DFT results

Q: What does DD-r2SCAN give for substitutional copper (Cu_C) in carbon (C) (space group #227) (ground-state configuration in each charge state)?
A: The isotropic principal value of the elastic dipole (positive if it expands the crystal) (charge 0) is 26.1 eV.

Task: estimate the r2SCAN+rVV10 result for H2O adsorbed on bare Si(100), with buckled dimers (p(2×2)) (coverage 0.85 per nm², intact).
Answer: deformation energy of the surface 0.15 eV, deformation energy of the adsorbate 0.02 eV, interaction energy of the deformed adsorbate and surface -1.11 eV, nonlocal dispersion term of the adsorption energy -0.10 eV, zero-point energy change on adsorption 0.10 eV and highest harmonic wavenumber of the adsorbate 3636 cm-1

Q: What does r2SCAN+rVV10 give for bare InP(110) (remark: a thin slab's edges, which may be those of its other face)?
A: The valence band maximum relative to the vacuum level is -5.42 eV and the conduction band minimum relative to the vacuum level is -4.08 eV.

Q: What does LAK on r2SCAN geometries give for a Ga atom (bonded to 4 O; to 5 O without the defect; 3.98 Å from the defect) at an O vacancy holding one H (charge +1; as H on metal; the missing O was bonded to 2 In and 2 Ga; nearest metals In at 2.2 Å, Ga at 2.4 Å, Ga at 2.4 Å, In at 2.8 Å and Ga at 3.4 Å) in indium gallium oxide (amorphous, 1 In per 1 Ga) (remark: such values missed their lab check; a learned potential made the glass)?
A: The quadrupole coupling C_Q of ⁷¹Ga is -23.7 MHz.